Simulation summary

HISS predicts that the (0001) surface of MgPd4Sn2 [R-3m] (14.5 Å film) has a density of electronic states g(E) within roughly 0.2 eV on either side of the Fermi level of 0.395 states/eV per atom.
DFT (PBEsol) predicts that a HfPtNiZn(100) slab [I4̄m2] (7.9 Å film) has a density of electronic states g(E) within roughly 0.2 eV on either side of the Fermi level of 0.691 states/eV per atom.
DFT (r2SCAN) predicts that a Fe₄Co₄Ni₅(100) slab [I4/m] (8.9 Å film) has a density of electronic states g(E) within roughly 0.2 eV on either side of the Fermi level of 0.569 states/eV per atom, a spin polarization near E_F of -57.04 % and a largest atomic spin magnetic moment of 3.330 μB.
DFT (PBEsol) gives an Y₆MnSn₂(101̄0) slab [P6̄2m] (20.9 Å film) a density of electronic states g(E) within roughly 0.2 eV on either side of the Fermi level of 0.965 states/eV per atom, a spin polarization near E_F of 18.20 % and a largest atomic spin magnetic moment of 2.548 μB.
hybrid DFT (HSE06) predicts that Mg2Sc3Cu [P4/mmm] has a density of electronic states g(E) within roughly 0.2 eV on either side of the Fermi level of 0.494 states/eV per atom.
DFT (LDA) gives CrB-type ScGa a density of electronic states g(E) within roughly 0.2 eV on either side of the Fermi level of 0.863 states/eV per atom and an avg. Fermi velocity v_F of 2.974 10⁵ m/s.
N12 gives a RhCo₅Ni(112̄0) slab [R3m] (6.3 Å film) a density of electronic states g(E) within roughly 0.2 eV on either side of the Fermi level of 1.329 states/eV per atom, a spin polarization near E_F of -53.65 % and a largest atomic spin magnetic moment of 1.815 μB.
r2SCAN+rVV10 predicts that a Ta₃V(110) slab [Fm3̄m] (9.1 Å film) has a density of electronic states g(E) within roughly 0.2 eV on either side of the Fermi level of 1.342 states/eV per atom.
vdW-DF-cx predicts that the (010) surface of Ca2GaSi [Amm2] (4.4 Å film) has a density of electronic states g(E) within roughly 0.2 eV on either side of the Fermi level of 0.516 states/eV per atom.
hybrid DFT (HSE06) predicts that a Np₂Pd₂In(100) slab [P4/mbm] (3.8 Å film) (remark: not the ground state; doubtful) has a density of electronic states g(E) within roughly 0.2 eV on either side of the Fermi level of 0.478 states/eV per atom.
DFT (PBEsol) predicts that a Mg₄RhPd₂Au(112̄0) slab [R3̄m] (8.9 Å film) has a density of electronic states g(E) within roughly 0.2 eV on either side of the Fermi level of 0.416 states/eV per atom.
HISS gives a Sr₂NiO₃Cl(100) slab [P4/nmm] (5.7 Å film) a density of electronic states g(E) within roughly 0.2 eV on either side of the Fermi level of 0.096 states/eV per atom, a spin polarization near E_F of 100 % and a largest atomic spin magnetic moment of 1.293 μB.